Calculated properties

Formula	Space group	Case	Functional	Remark	Result
TaMoN (tantalum molybdenum nitride)	P4/nmm	crystal structure from r2SCAN	r2SCAN + spin-orbit coupling	the lattice has imaginary phonons at 295 K in one or more functionals	product of bulk resistivity and electron mean free path for current along a, with constant mean free path 9.66 ×10⁻¹⁶ Ω m²; ρ₀λ product along c (constant mean free path approximation) 94.0 ×10⁻¹⁶ Ω m²; resistivity-mean free path product ρλ in the constant-λ approximation (from the orientationally averaged conductivity) 13.8 ×10⁻¹⁶ Ω m²
reaction MoCp2* + H* → Mo(Cp)* + CpH* on Mo(110)	-	-	r2SCAN+rVV10//rev-vdW-DF2	this method puts whole depositions too far uphill	reaction energy E_rxn, non-interacting separate adsorbates 0.64 eV
amorphous Si3N4 surface with 4.3 NH2 nm⁻² and 4.3 NH nm⁻²	-	reaction Mo(CO)6 → Mo(CO)5* + CO at a full inhibitor layer of acetylacetone (enol) (bound by Hacac + NH2* → C5H7O2* + NH3; 3.4 per nm²), A = 1.16 nm² per cell	optB88-vdW//r2SCAN+rVV10	not checked against measurements; from a constrained structure, not a true saddle; its edge-sharing tetrahedra may be unusually reactive; one patch of a glass that a learned potential made; the slab has a lower form	transition-state energy relative to the separated reactants 5.52 eV; activation barrier from the adsorbed state 6.14 eV; increase in TS energy caused by the inhibitor, relative to the uninhibited surface, each at its best site 5.09 eV
amorphous TiO2 surface with an OH density of 4.1 nm⁻²	-	reaction O-H* + HfCp(OMe)3 → O-Hf(C5H5)(OMe)2* + MeOH (HfCp(OMe)3 = (cyclopentadienyl)trimethoxohafnium), A = 1.46 nm² per cell	rev-vdW-DF2//r2SCAN+rVV10	r2SCAN+rVV10 missed its lab check on barriers; one patch of a glass that a learned potential made	activation barrier from the adsorbed state 0.34 eV; transition-state energy relative to the separated reactants -1.53 eV